Simulation summary

HSE06 gives interstitial Au in In4AsP3 in P-43m (an ordered alloy) (remark: a lower state may be missing; this method missed its lab check) a highest stable charge state of 1 e and a q$_{min}$ (lowest stable charge state) of 0.00 e.

rev-vdW-DF2 gives the reaction H2* → 2 H* on Al-terminated D023-ZrAl3(110) (remark: this method missed its lab check; DFT didn't follow the whole path) an activation energy from the adsorbed reactant of 0.49 eV and a transition-state energy referenced to the vapour-phase reactant of 0.44 eV.

PBEsol + non-self-consistent spin-orbit coupling on rescaled r2SCAN geometries gives a free-standing [100] nanowire (d = 1.15 nm) of Al$_3$Hf in I4/mmm (D022, Al$_{18}$Hf$_6$ per repeat unit (24 atoms), T = 300 K, conduction along the nanowire axis) (remark: not checked against measurements; partly reconstructed from the ideal cut) a conductance in the ballistic limit (Fermi energy shifted by -0.2 eV) of 3.73 G₀, a conductance in the ballistic limit (Fermi energy shifted by -0.1 eV) of 3.99 G₀, a conductance in the ballistic limit (Fermi energy shifted by +0.1 eV) of 5.90 G₀ and a conductance in the ballistic limit (Fermi energy shifted by +0.2 eV) of 4.26 G₀.

r2SCAN+rVV10 with HSE06 band edges gives an O-on-Se substitution in rhombohedral Bi$_2$Se$_3$ in R$\bar{3}$m (6c Wyckoff site, 3 Bi neighbors at an average of 2.85 Å, chemical potentials referenced to the elemental phases (Δμ$_i$ = 0)) (remark: a lower state may be missing; not checked against measurements) a defect formation enthalpy with the Fermi energy at midgap of -0.64 eV and a most stable charge state with the Fermi level at midgap of 0.00 e.

harmonic transition-state theory on r2SCAN+rVV10//rev-vdW-DF2 gives HCOOH(ads) → COOH(ads) + H(ads) on Mo(110) at a CH$_2$CHCH$_2$ precoverage of 2.7 nm⁻² (surface cell area 1.12 nm²) (remark: the same calculation in rev-vdW-DF2 missed its lab check on clean surfaces' barriers; the barrier may be far too high, as the path may not begin at the reactant's lowest pose) a log10(k$_f$/s⁻¹) at 200 °C of 10.7, a log10(k$_f$/s⁻¹) at 300 °C of 11.2 and a log10(k$_f$/s⁻¹) at 400 °C of 11.6.

HSE06 predicts that a vacancy on the O sublattice complexed with a Nb-on-Hf substitution in m-HfO$_2$ (charge -2, spin 1/2, on the O site with 4 Hf at a mean 2.20 Å, about C1 symmetry, nucleus: Hf with 7 O at 2.04 to 2.28 Å, 3.45 Å from the atom with the most spin) has a local spin population from Voronoi analysis of 0.002 electrons and an integrated d spin density inside the atomic PAW sphere of 0.001 electrons.

r2SCAN+rVV10 gives BCl$_3$ adsorbed on the clean Cu(110) surface (molecular adsorption, coverage 0.93 nm⁻²) a shortest bond length between an Cl atom of the adsorbate and an Cu atom of the surface of 2.39 Å, a shortest bond length between an B atom of the adsorbate and an Cu atom of the surface of 2.16 Å and a largest Δd(B-Cl) on adsorption of 0.189 Å.

r2SCAN+rVV10 gives vacancy-compensated Sr-doped Pca2₁ Hf$_{0.5}$Zr$_{0.5}$O$_2$, Sr on 3.12% of cation sites and vacancies on 1.56% of O sites ((111) layer, 0% biaxial strain, one quasi-random Zr$_{16}$Hf$_{15}$SrO$_{63}$ structure, lowest polarization-inversion path found with no constraint on the path, 32 formula units) (remark: not checked against measurements) an energy barrier for polarization reversal of 47.3 meV per formula unit.

ωB97X-D3(BJ) predicts that an intermediate of the gas-phase ligand exchange MnCp2 + AlH3 → MnHCp + AlH2Cp (sextet, with both the old and the new bonds) has an Al–C distance (bond formed in the reaction) of 2.13 Å and a MBO(Al–C) for the bond formed during the reaction of 0.69.

HSE06 on r2SCAN geometries predicts that a Ga atom (neighbours O at 1.86, 1.87, 1.88 and 1.98 Å; H at 1.97 Å; nearest metal Ga at 2.91 Å; 1.97 Å from the defect) at an O vacancy holding one H (charge 0; as H on metal; the missing O was bonded to 3 Ga; nearest metals Ga at 1.5 Å, Ga at 1.7 Å, Ga at 2.7 Å, Ga at 2.8 Å and Ga at 3.4 Å) in amorphous form of Ga$_2$O$_3$ (remark: a learned potential made the glass; this form is never the stable one in HSE06) has a s-projected atomic spin population (PAW sphere) of 0.010 electrons, a p-electron spin moment of the atom within its PAW sphere of 0.011 electrons and an on-site d spin population (PAW sphere) of 0.007 electrons.

PBEsol predicts that the band of the O-H stretch of weakly hydrogen-bonded OH bonded to Si (one mode per cell) at the reacting site after the step O-HfCl3* + MeNH2 → O-HfCl2(NHMe)* + HCl (earlier: HfCl4 binds at O-H and loses Cl as HCl) on α-cristobalite SiO$_2$(101) slab bearing 4.9 single silanols (≡Si-OH) per square nanometer of surface (cell area 1.6 nm²) (remark: not checked against measurements; another conformer than in r2SCAN+rVV10; the product may have lower forms; rough, from few k-points) has an infrared band strength per cell, summed over the two in-plane axes of 65 km/mol.

HSE06 predicts that an Ir-on-Al substitution in corundum (Al$_2$O$_3$) (charge +1, spin 1/2, about C3 symmetry, nucleus: Al with 6 O at 1.83 to 2.01 Å, 2.85 Å from the atom with the most spin, mean of 3 alike) has an e²qQ/h of ²⁷Al of -2.68 MHz, an EFG asymmetry parameter η of 0.15, a local spin population from Voronoi analysis of 0.001 electrons and a s-projected spin magnetization within the atom's PAW sphere of 0.001 electrons.

r2SCAN with semicore states gives a Ga atom (bonded to 4 O at 1.79 to 1.92 Å) in amorphous In-Ga-Zn oxide (In:Ga:Zn = 1:2:1) (defect-free, quenched sample 5) (remark: such values missed their lab check; a learned potential made the glass) a C_Q(⁷¹Ga) of -22.0 MHz.

PBEsol ΔSCF on r2SCAN+rVV10 geometries predicts that a Zn atom (in C2H5Zn; bonded to C, and to 3 Ru of the surface) of reacted ZnEt2 (split into C2H5Zn (on Ru) and C2H5 (on Ru)) on O-precovered Ru(0001) (0.25 ML, hcp sites, 2×2) (adsorbed at an areal density of 0.57/nm²) (remark: not checked against measurements; other products may be lower) has a work-function-corrected Zn 2p3/2 core-level shift relative to Zn bonded to 2 C in gaseous ZnEt2 (adsorbate-free surface Φ added) of -1.95 eV.

r2SCAN predicts that α-Ga$_2$O$_3$ (R-3c) doped with Ta on 3.12% of the Ga sites (1.3×10²¹ cm⁻³) (periodic array of neutral dopants, undoped r2SCAN lattice, site symmetry 1, no SOC) (remark: not checked against measurements; another form is close in energy, and other methods may prefer it) has a tantalum character of the conduction band edge of 0.7 % and a conduction-band-edge spin splitting ΔE$_c$ (minority − majority) of 0.015 eV.

HSE06 predicts that interstitial H near the interface of Si3N4 on the polar faces of GaN (2.3 Å into the GaN from interface 1, the Ga face, (0001), of GaN against Si3N4, bonded to 1 N at charge +1, bonded to 2 Ga at charge -1, Fermi level at the VBM of GaN, against H2 molecules) (remark: one site in one model; not checked against measurements) has an E^f (q = +1) of -0.80 eV, an E^f (q = 0) of 2.96 eV and an E^f (q = -1) of 4.84 eV.

r2SCAN with semicore states gives an O atom (bonded to 3 Ga at 1.87 to 1.92 Å) in amorphous In-Ga-O with In:Ga = 1:5 (defect-free, melt-quenched sample 3) (remark: such values missed their lab check; a learned potential made the glass) a ¹⁷O QCC (C_Q) of 5.39 MHz.

ωB97X-D3(BJ) predicts that the product complex of the gas-phase protolysis Rh(CH2CHCHCH2)Cp + HCl → Rh(CH2CHCHCH2)Cl + CpH (singlet) has a r(Rh–C) of the scissile bond of 2.14 Å, a Rh–C Mayer BO (bond cleaved in the reaction) of 2.25, a r(H–Cl) of the scissile bond of 2.56 Å, a H–Cl Mayer BO (bond cleaved in the reaction) of 0.02, a Rh–Cl distance (bond formed in the reaction) of 2.41 Å and a MBO(Rh–Cl) for the bond formed during the reaction of 0.74.

r2SCAN gives an O atom (bonded to 1 In, 1 Ga and 1 Zn; to 1 In, 1 Ga and 2 Zn without the defect; 2.33 Å from the defect) at an O vacancy with one H 2.3 Å away (charge -1; as H on metal; the missing O was bonded to 3 In and 1 Ga; the metals nearest to the vacant site are In at 1.9 Å, In at 1.9 Å, Ga at 2.1 Å, In at 2.6 Å and Ga at 3.6 Å) in amorphous InGaZnO4 (remark: not checked against measurements; a learned potential made the glass; it may ionize in a larger cell; metals trap two of the electrons, and in HSE06 such forms are almost never as stable as charge +1; without the cell's charged background, about 0.2 eV higher per unit of positive charge; with the core hole its sign may differ) an initial-state O 1s binding energy relative to the average for oxygen in the defect-free film of 0.54 eV and an initial-state O 1s core-level binding energy shift relative to the same atom in the defect-free structure of 0.17 eV.

rev-vdW-DF2 predicts that the reaction Si2H6* → SiH3SiH2* + H* on Rh(211) precovered with 1.7 acac per nm² (1.78 nm² cell, acac: acetylacetonate) (remark: this method missed its lab check on clean surfaces' barriers; it may split as it lands; only an estimate, as no saddle converged) has an activation energy from the adsorbed reactant of 1.84 eV.

ωB97X-D3(BJ) gives the gas-phase formation of Hf(CH$_3$)Cl$_3$ and In(CH$_3$)$_2$Cl from HfCl$_4$ and In(CH$_3$)$_3$ via ligand exchange an entropy change at 298 K and 1 bar from the separated reactants to the singlet activated complex of step 2 of 2 of -188.6 J/(mol K) and a ZPE(TS) − ΣZPE(separated reactants) for step 2 of 2 on the singlet path of 5.7 kJ mol⁻¹.

rev-vdW-DF2 predicts that dissociation of adsorbed AlH(CH$_2$CHCH$_2$) into Al(CH$_2$CHCH$_2$)* and H* on Al-terminated NiAl(100) (remark: this method missed its lab check) has an activation energy from the adsorbed reactant of 0.43 eV.

r2SCAN ΔSCF on r2SCAN+rVV10 geometries predicts that a C atom (in C12H10Co2O6; bonded to O and Co, and to N of the surface; one of 2 alike) of reacted dicobalt hexacarbonyl tert-butylacetylene (rearranged) on bare AlN(10-10) (coverage 0.59 per nm²) (remark: its lab check passed, but had no case like this; other products may be lower; less sure, as electrons probably drifted into a level that the hole pulls down) has a BE(C 1s) relative to E$_{vac}$ of the surface prior to adsorption (single-line experimental calibration) of 291.99 eV.

HSE06 on r2SCAN geometries gives a Zn atom (bonded to 4 O; 3.91 Å from the defect) at interstitial H (charge -1; as a hydroxyl; nearest metals Ga at 2.4 Å, Ga at 2.5 Å, Ga at 2.6 Å, Ga at 2.6 Å and Ga at 2.9 Å) in amorphous Ga-Zn-O with Ga:Zn = 5:1 (remark: such values missed their lab check; a learned potential made the glass; metals trap two of the electrons; includes a lasting rearrangement of the glass) a ⁶⁷Zn quadrupole coupling C_Q (eQV_zz/h) of 21.5 MHz.